Calculations on a Zn-on-B substitution in low-pressure magnesium boronitride (1 in 8) with DFT-LDA (remark: doubtful) yield a net spin magnetisation per cell of 0.000 μ_B and a largest on-site spin moment of 0.000 μ_B.
Calculations on an isolated sheet of rhombohedral Sb2 Se1 Te2 (space group R3m, no. 160) (1 ML) with PET-OMAD-S+D3(BJ) (machine-learned potential) yield an energy of cleavage of 0.80 J/m².